Calculated properties

Q: What does DFT (LDA) give for perovskite-type CaTiO3 co-doped on the Ti sublattice with 1 Sc and 1 Ta per 8 formula units (minimum-energy configuration among those sampled, fully optimized, P1 symmetry, a ≤ b ≤ c in pseudocubic notation, monodomain, clamped-cell response at 0 K) (remark: the same calculation in r2SCAN+rVV10 missed its lab check; seems to include a switch that may be irreversible; the cell is polar, so this may be a frozen ferroelectric's response; r2SCAN+rVV10 overestimates undoped CaTiO3's permittivity)?
A: The permittivity between fields of ±1 MV/cm (along b) is 126, the polarization induced by 1 MV/cm (along b, in the stiffer sense) is 8.39 μC/cm², the energy density stored at 1 MV/cm (along b, in the stiffer sense) is 3.53 J/cm³, the polarization induced by 1 MV/cm (along b, in the softer sense) is 13.75 μC/cm² and the energy density stored at 1 MV/cm (along b, in the softer sense) is 3.49 J/cm³.

Q: What does r2SCAN+rVV10 with PBEsol's Born charges and ε∞ give for rocksalt-structured MgO ((001) film at 0% biaxial strain, space group Fm-3m, pseudocubic axes a ≤ b, single domain at 0 K and fixed strain) (remark: not checked against measurements; r2SCAN+rVV10 misses the rise in permittivity seen in real (Be,Mg)O films)?
A: The permittivity between fields of ±1 MV/cm (normal to the film) is 9.41, the polarization induced by 1 MV/cm (normal to the film) is 0.74 μC/cm² and the energy density stored at 1 MV/cm (normal to the film) is 0.37 J/cm³.

Q: What does r2SCAN+rVV10 with PBEsol's Born charges and ε∞ give for anatase TiO2 with 1 Y for Ti and 1 V for Ti in 8 formula units (lowest arrangement found, stress-free, space group Cm, the ideal anatase cell's axes a ≤ b, single domain at 0 K and fixed strain) (remark: this method missed its lab check; functionals give different space groups; seems to include a switch that may be irreversible; the cell is polar, so this may be a frozen ferroelectric's response)?
A: The permittivity between fields of ±1 MV/cm (along a) is 99.4, the polarization induced by 1 MV/cm (along a, in the stiffer sense) is 6.49 μC/cm², the energy density stored at 1 MV/cm (along a, in the stiffer sense) is 2.57 J/cm³, the polarization induced by 1 MV/cm (along a, in the softer sense) is 10.93 μC/cm² and the energy density stored at 1 MV/cm (along a, in the softer sense) is 2.54 J/cm³.

Q: What does DFT-PBEsol give for TiO2 in the rutile structure with Al on 2 of the Ti sites and 1 O site left vacant in 16 formula units ((101) film with in-plane lattice fixed to MoO2, most favorable arrangement found, P1 symmetry, in the ideal rutile frame, one domain, fixed-cell response at 0 K) (remark: the same calculation in r2SCAN+rVV10 missed its lab check; the rutile cell can't hold a distortion that may lower it; for one orientation of the dopants; seems to include a switch that may be irreversible; the cell is polar, so this may be a frozen ferroelectric's response; undoped rutile TiO2 comes out much too soft)?
A: The permittivity between fields of ±1 MV/cm (normal to the film) is 173, the polarization induced by 1 MV/cm (normal to the film, in the stiffer sense) is 9.53 μC/cm² and the energy density stored at 1 MV/cm (normal to the film, in the stiffer sense) is 4.66 J/cm³.

Task: estimate the DFT-PBEsol result for Pb-substituted Ruddlesden-Popper Sr3Ti2O7 (2 Pb on Sr sites per 2 f.u.) (lowest arrangement found, stress-free, space group P-1, the ideal Ruddlesden-Popper cell's axes a ≤ b, single domain at 0 K and fixed strain) (remark: the same calculation in r2SCAN+rVV10 missed its lab check).
Answer: permittivity between fields of ±1 MV/cm (along a) 140, polarization induced by 1 MV/cm (along a) 12.35 μC/cm² and energy density stored at 1 MV/cm (along a) 5.34 J/cm³

Q: What does DFT (LDA) give for the anatase polymorph of TiO2 with 2 Ga and 1 W incorporated substitutionally at Ti sites for every 16 formula units (lowest-energy configuration in the search, zero-stress geometry, symmetry P-4m2, a ≤ b along the parent anatase axes, single-domain crystal at constant strain, 0 K) (remark: the same calculation in r2SCAN+rVV10 missed its lab check)?
A: The permittivity between fields of ±1 MV/cm (along b) is 42.9, the polarization induced by 1 MV/cm (along b) is 3.71 μC/cm² and the energy density stored at 1 MV/cm (along b) is 1.85 J/cm³.

Q: What does DFT (LDA) give for the perovskite phase of LaAlO3 ((001) film at +2% biaxial strain, space group Imma, pseudocubic axes a ≤ b, single domain at 0 K and fixed strain) (remark: not checked against measurements)?
A: The permittivity between fields of ±1 MV/cm (normal to the film) is 23.6, the polarization induced by 1 MV/cm (normal to the film) is 2.00 μC/cm² and the energy density stored at 1 MV/cm (normal to the film) is 1.00 J/cm³.

Task: estimate the DFT-PBEsol result for rutile TiO2 with 4 Sc for Ti and 4 Sb for Ti in 8 formula units (lowest arrangement found, stress-free, space group Cmmm, the ideal rutile cell's axes a ≤ b, single domain at 0 K and fixed strain) (remark: the same calculation in r2SCAN+rVV10 missed its lab check; undoped rutile TiO2 comes out much too soft).
Answer: permittivity between fields of ±1 MV/cm (along c) 15.7, polarization induced by 1 MV/cm (along c) 1.30 μC/cm² and energy density stored at 1 MV/cm (along c) 0.65 J/cm³

Task: estimate the DFT (LDA) result for perovskite CaTiO3:Zr (3 Zr_Ti per 8 f.u.) (one stress-free quasi-random supercell, space group: P1, pseudocubic axes: a ≤ b ≤ c, single domain, temperature: 0 K, strain: fixed) (remark: the same calculation in r2SCAN+rVV10 missed its lab check; seems to include a switch that may be irreversible; the cell is polar, so this may be a frozen ferroelectric's response; r2SCAN+rVV10 overestimates undoped CaTiO3's permittivity).
Answer: permittivity between fields of ±1 MV/cm (along a) 137, polarization induced by 1 MV/cm (along a, in the stiffer sense) 6.48 μC/cm², energy density stored at 1 MV/cm (along a, in the stiffer sense) 3.06 J/cm³, polarization induced by 1 MV/cm (along a, in the softer sense) 17.54 μC/cm² and energy density stored at 1 MV/cm (along a, in the softer sense) 6.81 J/cm³

Task: estimate the DFT (LDA) result for hafnium-alloyed rutile TiO2 containing 3 Hf in place of Ti per 8 formula units (one quasi-random cell, stress-free, space group Imm2, the ideal rutile cell's axes a ≤ b, single domain at 0 K and fixed strain) (remark: the same calculation in r2SCAN+rVV10 missed its lab check; the cell is polar, so this may be a frozen ferroelectric's response; undoped rutile TiO2 comes out much too soft).
Answer: permittivity between fields of ±1 MV/cm (along c) 77.1, polarization induced by 1 MV/cm (along c) 6.74 μC/cm² and energy density stored at 1 MV/cm (along c) 3.37 J/cm³

Q: What does r2SCAN+rVV10 with PBEsol's Born charges and ε∞ give for rutile-phase TiO2 containing 2 Ta in place of Ti and 2 N in place of O per 8 formula units (lowest-energy configuration found, relaxed to zero stress, space group P1, ideal rutile axes with a ≤ b, single domain at 0 K and constant strain) (remark: this method missed its lab check; the cell is polar, so this may be a frozen ferroelectric's response; undoped rutile TiO2 comes out much too soft)?
A: The permittivity between fields of ±1 MV/cm (along b) is 145, the polarization induced by 1 MV/cm (along b, in the stiffer sense) is 11.37 μC/cm², the energy density stored at 1 MV/cm (along b, in the stiffer sense) is 5.27 J/cm³, the polarization induced by 1 MV/cm (along b, in the softer sense) is 14.09 μC/cm² and the energy density stored at 1 MV/cm (along b, in the softer sense) is 6.94 J/cm³.

Q: What does DFT-PBEsol give for anatase TiO2 with 3 Ga for Ti and 3 Ta for Ti in 8 formula units (one quasi-random cell, stress-free, space group P1, the ideal anatase cell's axes a ≤ b, single domain at 0 K and fixed strain) (remark: the same calculation in r2SCAN+rVV10 missed its lab check)?
A: The permittivity between fields of ±1 MV/cm (along b) is 40.2, the polarization induced by 1 MV/cm (along b, in the stiffer sense) is 3.40 μC/cm², the energy density stored at 1 MV/cm (along b, in the stiffer sense) is 1.68 J/cm³, the polarization induced by 1 MV/cm (along b, in the softer sense) is 3.53 μC/cm² and the energy density stored at 1 MV/cm (along b, in the softer sense) is 1.76 J/cm³.

Q: What does DFT-PBEsol give for rutile-structured TiO2 (single-domain (001) film, 50% of the misfit to MoO2 accommodated elastically, I-4 structure, referred to ideal rutile axes a ≤ b, 0 K, constant-strain conditions) (remark: the same calculation in r2SCAN+rVV10 missed its lab check; undoped rutile TiO2 comes out much too soft)?
A: The permittivity between fields of ±1 MV/cm (normal to the film) is 274, the polarization induced by 1 MV/cm (normal to the film) is 24.15 μC/cm² and the energy density stored at 1 MV/cm (normal to the film) is 13.02 J/cm³.

Task: estimate the DFT-PBEsol result for anatase TiO2 ((001) film at +0.5% biaxial strain, space group I41/amd, the ideal anatase cell's axes a ≤ b, single domain at 0 K and fixed strain) (remark: the same calculation in r2SCAN+rVV10 missed its lab check).
Answer: permittivity between fields of ±1 MV/cm (normal to the film) 29.4, polarization induced by 1 MV/cm (normal to the film) 2.52 μC/cm² and energy density stored at 1 MV/cm (normal to the film) 1.26 J/cm³

Q: What does DFT (LDA) give for perovskite SrTiO3 ((110) film at +1% biaxial strain, space group Cc, pseudocubic axes a ≤ b, single domain at 0 K and fixed strain) (remark: the same calculation in r2SCAN+rVV10 missed its lab check; seems to include a switch that may be irreversible; the cell is polar, so this may be a frozen ferroelectric's response; omits the quantum motion that keeps real SrTiO3 non-polar)?
A: The permittivity between fields of ±1 MV/cm (normal to the film) is 239, the polarization induced by 1 MV/cm (normal to the film, in the stiffer sense) is 13.94 μC/cm² and the energy density stored at 1 MV/cm (normal to the film, in the stiffer sense) is 5.41 J/cm³.

Task: estimate the r2SCAN+rVV10 with PBEsol's Born charges and ε∞ result for perovskite SrTiO3:Ba (1 Ba_Sr per 4 f.u.) ((001) film clamped to the lattice of SrMoO3, space group Pmm2, pseudocubic axes a ≤ b, single domain at 0 K and fixed strain) (remark: this method missed its lab check; for one orientation of the dopants; the cell is polar, so this may be a frozen ferroelectric's response; omits the quantum motion that keeps real SrTiO3 non-polar).
Answer: permittivity between fields of ±1 MV/cm (normal to the film) 159, polarization induced by 1 MV/cm (normal to the film) 13.95 μC/cm² and energy density stored at 1 MV/cm (normal to the film) 5.81 J/cm³

Task: estimate the r2SCAN+rVV10 with PBEsol's Born charges and ε∞ result for perovskite SrTiO3 with 1 Sc for Ti and 1 F for O in 4 formula units (lowest arrangement found, stress-free, space group P1, pseudocubic axes a ≤ b ≤ c, single domain at 0 K and fixed strain) (remark: this method missed its lab check; functionals disagree on how polar it is; the cell is polar, so this may be a frozen ferroelectric's response; omits the quantum motion that keeps real SrTiO3 non-polar).
Answer: permittivity between fields of ±1 MV/cm (along a) 101, polarization induced by 1 MV/cm (along a, in the stiffer sense) 8.27 μC/cm², energy density stored at 1 MV/cm (along a, in the stiffer sense) 3.62 J/cm³, polarization induced by 1 MV/cm (along a, in the softer sense) 9.40 μC/cm² and energy density stored at 1 MV/cm (along a, in the softer sense) 4.13 J/cm³

Task: estimate the r2SCAN+rVV10 with PBEsol's Born charges and ε∞ result for perovskite SrTiO3 with 1 Zr for Ti in 4 formula units ((110) film at -2% biaxial strain, space group P1, pseudocubic axes a ≤ b, single domain at 0 K and fixed strain) (remark: this method missed its lab check; for one orientation of the dopants; seems to include a switch that may be irreversible; the cell is polar, so this may be a frozen ferroelectric's response; omits the quantum motion that keeps real SrTiO3 non-polar).
Answer: permittivity between fields of ±1 MV/cm (normal to the film) 218, polarization induced by 1 MV/cm (normal to the film, in the stiffer sense) 5.07 μC/cm² and energy density stored at 1 MV/cm (normal to the film, in the stiffer sense) 2.46 J/cm³

Q: What does DFT-PBEsol give for perovskite SrTiO3:Zr (1 Zr_Ti per 4 f.u.) (P1 phase, (001) film epitaxially constrained to the SrMoO3 lattice, pseudocubic axes a ≤ b, single domain at constant strain and 0 K) (remark: the same calculation in r2SCAN+rVV10 missed its lab check; for one orientation of the dopants; the cell is polar, so this may be a frozen ferroelectric's response; omits the quantum motion that keeps real SrTiO3 non-polar)?
A: The permittivity between fields of ±1 MV/cm (normal to the film) is 52.0, the polarization induced by 1 MV/cm (normal to the film, in the stiffer sense) is 4.11 μC/cm² and the energy density stored at 1 MV/cm (normal to the film, in the stiffer sense) is 2.00 J/cm³.

Task: estimate the DFT-PBEsol result for RP Sr2ZrO4 (stress-free, space group P42/ncm, the ideal Ruddlesden-Popper cell's axes a ≤ b, single domain at 0 K and fixed strain) (remark: not checked against measurements).
Answer: permittivity between fields of ±1 MV/cm (along b) 27.2, polarization induced by 1 MV/cm (along b) 2.32 μC/cm² and energy density stored at 1 MV/cm (along b) 1.15 J/cm³

Q: What does DFT-PBEsol give for rutile TiO2 with 2 Al for Ti and 1 O vacancy in 8 formula units (lowest arrangement found, (110) film at -2% biaxial strain, space group Cm, the ideal rutile cell's axes a ≤ b, single domain at 0 K and fixed strain) (remark: the same calculation in r2SCAN+rVV10 missed its lab check; undoped rutile TiO2 comes out much too soft)?
A: The permittivity between fields of ±1 MV/cm (normal to the film) is 22.5, the polarization induced by 1 MV/cm (normal to the film, in the stiffer sense) is 1.86 μC/cm² and the energy density stored at 1 MV/cm (normal to the film, in the stiffer sense) is 0.92 J/cm³.

Q: What does r2SCAN+rVV10 with PBEsol's Born charges and ε∞ give for the perovskite phase of SrZrO3 (0% biaxial strain in the (001) film plane, Pnma symmetry, pseudocubic axes a ≤ b, one domain, cell shape and volume fixed, 0 K) (remark: not checked against measurements)?
A: The permittivity between fields of ±1 MV/cm (normal to the film) is 33.7, the polarization induced by 1 MV/cm (normal to the film) is 2.90 μC/cm² and the energy density stored at 1 MV/cm (normal to the film) is 1.45 J/cm³.

Q: What does DFT (LDA) give for rutile TiO2 with 1 Ge for Ti in 8 formula units ((001) film at 0% biaxial strain, space group C2/m, the ideal rutile cell's axes a ≤ b, single domain at 0 K and fixed strain) (remark: the same calculation in r2SCAN+rVV10 missed its lab check; undoped rutile TiO2 comes out much too soft)?
A: The permittivity between fields of ±1 MV/cm (normal to the film) is 141, the polarization induced by 1 MV/cm (normal to the film) is 12.41 μC/cm² and the energy density stored at 1 MV/cm (normal to the film) is 5.94 J/cm³.

Q: What does DFT (LDA) give for the anatase polymorph of TiO2 with 1 Ti-site vacancy and substitution of 4 O by F per 8 formula units (energetically most favorable arrangement found, stress-free cell (P2), referred to ideal anatase axes with a ≤ b, mechanically clamped single-domain response at 0 K) (remark: the same calculation in r2SCAN+rVV10 missed its lab check)?
A: The permittivity between fields of ±1 MV/cm (along b) is 46.8, the polarization induced by 1 MV/cm (along b, in the stiffer sense) is 3.99 μC/cm², the energy density stored at 1 MV/cm (along b, in the stiffer sense) is 1.97 J/cm³, the polarization induced by 1 MV/cm (along b, in the softer sense) is 4.12 μC/cm² and the energy density stored at 1 MV/cm (along b, in the softer sense) is 2.05 J/cm³.